- CdZn₄Al₂ (C2/m): DFT-PBEsol cell volume per atom 16 Å³ per atom